Cs2LiCoCl6 in P-3m1, gap: HSE06, wavelength: 589, thickness: 500; r2SCAN+rVV10 with independent particles and HSE06's gap; variation of the optical absorption onset with polarisation: 0.04 eV; optical absorption coefficient α at 589 nm: 0.00 per μm; high-frequency dielectric constant ε∞ in the independent-particle approximation: 3.23; Abbe number: 24.1
BaHfN2 in P4/nmm, gap: HSE06, wavelength: 450, thickness: 500; r2SCAN with independent particles and HSE06's gap; variation of the optical absorption onset with polarisation: 0.49 eV; optical absorption coefficient α at 450 nm: 5.91 per μm; theoretical maximum solar cell efficiency for a film 500 nm thick: 15.3 %; high-frequency dielectric constant ε∞ in the independent-particle approximation: 6.19
ottemannite Sn2S3, gap: HSE06, wavelength: 589, thickness: 500; r2SCAN+rVV10 with independent particles and HSE06's gap; variation of the optical absorption onset with polarisation: 0.34 eV; optical absorption coefficient α at 589 nm: 2.54 per μm; theoretical maximum solar cell efficiency for a film 500 nm thick: 25.3 %; high-frequency dielectric constant ε∞ in the independent-particle approximation: 8.66
RbZn4P3 in P4/mmm, gap: HSE06, wavelength: 589, thickness: 500; r2SCAN with independent particles and HSE06's gap; variation of the optical absorption onset with polarisation: 0.01 eV; optical absorption coefficient α at 589 nm: 0.49 per μm; theoretical maximum solar cell efficiency for a film 500 nm thick: 11.9 %; high-frequency dielectric constant ε∞ in the independent-particle approximation: 8.79
NaBaH3 in I4/mcm, gap: HSE06, wavelength: 589, thickness: 500; r2SCAN with independent particles and HSE06's gap; variation of the optical absorption onset with polarisation: 0.26 eV; optical absorption coefficient α at 589 nm: 0.00 per μm; high-frequency dielectric constant ε∞ in the independent-particle approximation: 3.73; Abbe number: 14.9
TiOI in Pmmn, gap: HSE06, wavelength: 589, thickness: 500; r2SCAN+U+rVV10 with independent particles and HSE06's gap; variation of the optical absorption onset with polarisation: 0.19 eV; optical absorption coefficient α at 589 nm: 0.03 per μm; theoretical maximum solar cell efficiency for a film 500 nm thick: 8.6 %; high-frequency dielectric constant ε∞ in the independent-particle approximation: 5.01
ZnSO4 in I-4, gap: HSE06, wavelength: 589, thickness: 500; r2SCAN with independent particles and HSE06's gap; variation of the optical absorption onset with polarisation: 0.03 eV; optical absorption coefficient α at 589 nm: 0.00 per μm; high-frequency dielectric constant ε∞ in the independent-particle approximation: 2.35; Abbe number: 74.6
CdIn2S4 in Fd-3m, gap: G0W0, wavelength: 480, thickness: 500; r2SCAN+rVV10 with independent particles and G0W0's gap; variation of the optical absorption onset with polarisation: 0.00 eV; optical absorption coefficient α at 480 nm: 0.00 per μm; theoretical maximum solar cell efficiency for a film 500 nm thick: 5.7 %; high-frequency dielectric constant ε∞ in the independent-particle approximation: 6.03; vs measured: electronic permittivity = 6.5
chalcopyrite ZnSnP2, gap: HSE06, wavelength: 589, thickness: 500; r2SCAN+rVV10 with independent particles and HSE06's gap; variation of the optical absorption onset with polarisation: 0.01 eV; optical absorption coefficient α at 589 nm: 3.53 per μm; theoretical maximum solar cell efficiency for a film 500 nm thick: 26.2 %; high-frequency dielectric constant ε∞ in the independent-particle approximation: 9.90; vs measured: electronic permittivity = 8.08 (chalcopyrite, 300 K)
Hg2PtI6 in P-1, gap: HSE06, wavelength: 589, thickness: 500; r2SCAN with independent particles and HSE06's gap; variation of the optical absorption onset with polarisation: 0.18 eV; optical absorption coefficient α at 589 nm: 0.00 per μm; theoretical maximum solar cell efficiency for a film 500 nm thick: 11.7 %; high-frequency dielectric constant ε∞ in the independent-particle approximation: 6.45
Na2SrSe2 in P-3m1, gap: G0W0, wavelength: 589, thickness: 500; r2SCAN+rVV10 with independent particles and G0W0's gap; variation of the optical absorption onset with polarisation: 0.01 eV; optical absorption coefficient α at 589 nm: 0.00 per μm; high-frequency dielectric constant ε∞ in the independent-particle approximation: 3.80; Abbe number: 21.4
RbGeH3 in Pnma, gap: HSE06, wavelength: 589, thickness: 500; r2SCAN+rVV10 with independent particles and HSE06's gap; variation of the optical absorption onset with polarisation: 0.16 eV; optical absorption coefficient α at 589 nm: 0.00 per μm; high-frequency dielectric constant ε∞ in the independent-particle approximation: 3.62; Abbe number: 12.5